| Crystal | Space group | Case | Functional | Remark | Result |
|---|---|---|---|---|---|
| hydroxylated bixbyite In2O3(111) surface with a bridging OH density of 3.4 nm⁻² | - | reaction O-H* + GaEt3 → O-GaEt2* + C2H6 (first ligand exchange), 1.78 nm² surface cell | r2SCAN+rVV10 | - | Bader atomic charge Q(O) of the reacting atom in the transition-state structure -1.26 e; Bader atomic charge Q(H) of the reacting atom in the transition-state structure 0.42 e; Bader atomic charge Q(Ga) of the reacting atom in the transition-state structure 1.43 e; Bader atomic charge Q(C) of the reacting atom in the transition-state structure -0.38 e |
| clean Ru(0001) | - | F atom (bonded to 3 Ru of the surface; one of 2 alike) of the adsorbed product of the step WF5* → WF4* + F* (earlier: WF6 dissociates at its bond to F), areal coverage of 0.99 per square nanometer | PBEsol ΔSCF on r2SCAN+rVV10 geometries | not checked against measurements; the product may have lower forms | F 1s core-electron binding energy shift (ΔCEBE) relative to F bound to W in an isolated WF6 molecule once the adsorbate-free substrate's work function is added -4.88 eV |
| amorphous Si2N2O surface terminated with 1.7 NH2, 3.4 OH and 3.4 NH groups per nm² | - | Si2H6 adsorbed, 1.18 nm² supercell | ωB97M-V//r2SCAN+rVV10 | not checked against measurements; one patch of a glass that a learned potential made; the slab has a lower form | ΔE_ads for the molecularly adsorbed state (negative = stable) -0.55 eV |
| aqueous cleavage of the Si-C bond of Si(OH)3-CH=CH2 (a cluster model of a low-k film, as made or after a plasma) by HF | - | explicit solvation by 3 further H2O, 1 mol dm⁻³ etchant, by an associative mechanism | DLPNO-CCSD(T)/CBS//B3LYP-D4 plus ωB97M-V/SMD solvation | this method missed its lab check | free energy of the pre-reaction complex with respect to the isolated reactants at 25 °C 24.7 kJ/mol; Gibbs free energy difference ΔG at 25 °C of transition state 1 (Si-F formation accompanied by H transfer) with respect to the sum of the isolated reactants 68.3 kJ/mol; Gibbs free energy change for forming the intermediate adduct from the separated reactants at 25 °C 64.4 kJ/mol; Gibbs energy at 25 °C of the second transition state, where the Si–C bond is cleaved and hydrogen is transferred, referenced to infinitely separated reactants 143.9 kJ/mol; free energy of the product complex with respect to the isolated reactants at 25 °C -101.5 kJ/mol |
| LaCl3 (bulk) | P63/m | etch reaction LaCl3(s) + CH4(g) → LaCl2(CH3)(g) + HCl(g) | HSE06-D3(BJ)//r2SCAN+rVV10 | only r2SCAN+rVV10 has a lab check's verdict | overall reaction energy per removed atom 6.35 eV |
| clean Co(0001) | - | ordered monolayer of the phosphonic acid C4H11O3P (R-PO(OH)2 → RPO3* + H2, R = butyl), packing density 4.76 molecules/nm², 1 per supercell | optB88-vdW on rev-vdW-DF2 geometries | this kind of calculation missed its lab check; such changes were mostly too negative; noisy by about 0.05 eV | WF shift vs. uncoated substrate -1.77 eV |
| rhombohedrally stacked 3L-InSe in the AbbA BccB CaaC configuration | - | bottom-up stacking notation, uppercase anions, clamped-ion calculation with symmetric dual-gate doping and 300 K carriers | rev-vdW-DF2 with spin-orbit coupling | not checked against measurements | layer-resolved hole fraction (layer 1 from the bottom, n_h = 0.3×10¹³ cm⁻²) 0.27; layer-resolved hole fraction (layer 2 from the bottom, n_h = 0.3×10¹³ cm⁻²) 0.47; layer-resolved hole fraction (layer 3 from the bottom, n_h = 0.3×10¹³ cm⁻²) 0.27; n_1/n_tot (layers numbered from the bottom) at electron doping n_tot = 0.3×10¹³ cm⁻² 0.30; n_2/n_tot (layers numbered from the bottom) at electron doping n_tot = 0.3×10¹³ cm⁻² 0.36; n_3/n_tot (layers numbered from the bottom) at electron doping n_tot = 0.3×10¹³ cm⁻² 0.34 |
| gaseous Mo(MeCp)(CO)(NO) | - | name: carbonyl(methylcyclopentadienyl)(nitrosyl)molybdenum | ωB97X-D3(BJ) | - | shortest Mo–C bond length (central atom to ligand) 1.972 angstrom; longest Mo–C distance from the central atom to a ligand 2.387 angstrom; R_Mo–N 1.773 angstrom; C-Mo-MeCp angle 120 degrees; C–Mo–N angle 92 degrees; MeCp-Mo-N angle 123 degrees |
| H-capped silicon (100)-(2×1) surface, one H on each atom of the dimers | - | reaction Si2H6 → SiH2(SiH3)* + H* (opening one of the surface's Si-Si bonds), 1.18 nm² supercell | HSE06-D3(BJ)//r2SCAN+rVV10 | not checked against measurements | ΔE, separated reactants → adsorbed products -0.54 eV |
| CH2CCHCHCHCHCC on the silicon-terminated PtSi(011) surface, Miller index referred to axes b < a < c | - | - | rev-vdW-DF2 | this method missed its lab check | formation energy w.r.t. CH4(g) + H2(g) 9.70 eV |
| gas-phase ion-pair formation e⁻ + TeH(tBu) → TeH⁻ + tBu⁺ + e⁻ | - | - | r2SCAN-D4//ωB97X-D3(BJ) | not checked against measurements | thermochemical onset at 0 K 6.53 eV |
| zircon-type HfSiO4 | - | substitutional P impurity at the Si site, spin state with total moment 1 μB for defect charge 0 and 0 μB for defect charge -1 | DD-r2SCAN | one charge is never the lowest (negative U); it has rearranged away from the named sites; such values missed their lab check | vertical emission energy for radiative capture of an electron by the defect in charge state 0 0.40 eV; vertical photoionisation energy for electron release from charge state -1 6.09 eV; E_em^vert (h⁺ capture, initial q = -1) 2.50 eV; vertical excitation energy from the VBM to the defect level, initial charge state 0 8.19 eV |
| AlN(0001) surface terminated by NH2 on three quarters of the top Al and by NH3 on the remaining quarter | - | bis(acetylacetonato)dioxomolybdenum adsorbed, 1.00 nm² supercell | r2SCAN+rVV10 | not checked against measurements; crowded by its periodic images; the polar slab has an unscreened field | ΔE_ads for the molecularly adsorbed state (negative = stable) -1.03 eV |
| single gas-phase pair of neutral Ir and Pt atoms | - | lowest electronic state found, classical scattering, repulsive part of the potential, vs. center-of-mass energy | scalar-relativistic CCSD(T) | not checked against measurements; less sure, as one determinant describes the pair poorly | σ_MT(E = 100 eV) 5.42 Å²; σ_MT(E = 300 eV) 3.71 Å² |
| wet-etch step in which aqueous NH2OH, reacting through its O, breaks the Ti-O bond of Ti(OH)3-OTi(OH)3 (cluster model for TiO2) | - | explicit solvation by 3 extra waters, 1 molar etchant, direct channel, not via an adduct | ωB97M-V/SMD//B3LYP-D4 | this method missed its lab check; in ωB97M-V/SMD it lies below a neighboring minimum, so is no barrier from that side; includes the metal's uptake of water; the metal may hold too few waters; forms with a further bridge, which can be much lower, were left out | Gibbs energy of the transition state relative to the separated reactants (Ti-O forms and Ti-O breaks, 25 °C) 26.6 kJ/mol |
| reaction Co(acac)2(g) + 2 SiH2I2(g) → CoSi2(s) + 2 CH3CCH(g) + 2 HCHO(g) + 2 CO(g) + H2(g) + 4 HI(g) | - | acac: acetylacetonate | ωB97M-V with measured sublimation enthalpies and rev-vdW-DF2's formation energy of the solid | this method missed its lab check | reaction enthalpy at 298 K 8.15 eV |
| F-terminated m-HfO2(-111) (18.3 F nm⁻²) | - | ligand transfer F* + B(CH3)3 → CH3* + BF(CH3)2, which hands CH3 to a top Hf atom (originally bonded to 5 F and 3 O), 1.31 nm² surface cell | transition-state theory on ωB97M-V//r2SCAN+rVV10 | r2SCAN+rVV10 missed its lab check on barriers; the starting site has a lower form; the surface is metastable, as it has a lower form | log10 r (r in s⁻¹ per free site) from the gas phase at 1 Torr, 150 °C -12.0; log10 r (r in s⁻¹ per free site) from the gas phase at 1 Torr, 250 °C -9.8; log10 r (r in s⁻¹ per free site) from the gas phase at 1 Torr, 350 °C -8.3; log10 of the rate constant (s⁻¹) from the adsorbed state at 150 °C -5.0; log10 of the rate constant (s⁻¹) from the adsorbed state at 250 °C -2.0; log10 of the rate constant (s⁻¹) from the adsorbed state at 350 °C 0.0 |
| hydrogenated amorphous silicon carbonitride (SiCN:H) with 21% H (modelled as Si46N32C26H28) | - | reaction Si-C + H2O → Si-OH + H-C of one molecule with one Si-C bond, at one 1.92 Å bond picked for a low transition state, with the attacked Si bonded to 2 N and 2 C, and the leaving C to 1 H and 3 Si at angles of 84°, 111° and 113° to the bond | transition-state theory on r2SCAN+rVV10 | not checked against measurements; the glass is a bond-switching model; other bonds change too; this glass's gap and easiest reactions may be those of defects; the highest of 2 saddles; rough, as the saddle's unstable mode wasn't resolved; a higher saddle may lie on the way; counted from a lower form of the glass; no tunnelling or back reaction | common logarithm of the rate per bond in s⁻¹ at sorption equilibrium with 1 bar of gas at 400 °C 0.4; common logarithm of the rate per bond in s⁻¹ at sorption equilibrium with 1 bar of gas at 900 °C 2.0 |
| low-density amorphous InGaZnO4 (5.53 g/cm³) | - | Ga atom (bonded to 4 O; 2.94 Å from the defect) at interstitial H (charge -1; as a hydroxyl; nearest metals Zn at 2.4 Å, Zn at 2.4 Å, Ga at 2.5 Å, In at 2.9 Å and Ga at 2.9 Å) | DFT-r2SCAN | not checked against measurements; a learned potential made the glass; metals trap two of the electrons, and in HSE06 such forms are almost never as stable as charge +1; includes a lasting rearrangement of the glass; without the cell's charged background, about 0.2 eV higher per unit of positive charge; with the core hole its sign may differ | initial-state Ga 1s binding energy relative to the average for gallium in the defect-free film -0.33 eV; initial-state Ga 1s core-level binding energy shift relative to the same atom in the defect-free structure 0.00 eV |
| a free-standing (10-10) film of 6 cation layers cut from wurtzite (P63mc) ZnO | - | 2×1 cell, with 1 H2O taken up on each face per 34 Å² cell | one-shot HSE06 on r2SCAN+rVV10 orbitals and geometries | not checked against measurements; sensitive to the arrangement of H | change in ionization potential relative to the bare film (from the bulk VBM, averaged over both surfaces) -0.35 eV |
| BaAu | #62 | r2SCAN-relaxed structure, b < c < a | DFT-HSE06 | - | Sharvin conductance per unit area through the (111) plane 0.294 ×10¹⁵ S/m² |
| an isolated pair of neutral Na and P atoms | - | lowest electronic state found, spin-unrestricted | scalar-relativistic r2SCAN | - | twice the total spin projection (2S_z) at 1.1 Å 0.00; twice the total spin projection (2S_z) at 1.2 Å 0.00; twice the total spin projection (2S_z) at 1.3 Å 0.00; twice the total spin projection (2S_z) at 1.4 Å 0.00; twice the total spin projection (2S_z) at 1.5 Å 0.00; twice the total spin projection (2S_z) at 1.6 Å 2 |
| O2 on clean C54-TiSi2(001) | - | coverage 0.64 per nm², reacted: split into 2 × O (on Si and Ti), 1 O-O bond opened | optB88-vdW | not checked against measurements; the thin slab distorts; the surface is metastable, as it has a lower form; other products may be lower | energy of reactive adsorption from the gas phase, negative for exothermic adsorption -8.57 eV |
| zinc-blende GaAs | #216 | missing As atom, most stable configuration of each charge state | DFT-HSE06 | - | trap level E_t − E_v (+3/+1) 0.12 eV; linear pressure coefficient of ε(+3/+1) − E_VBM -104 meV/GPa; d(E_C − E_T)/dp, +3/+1 level 221 meV/GPa |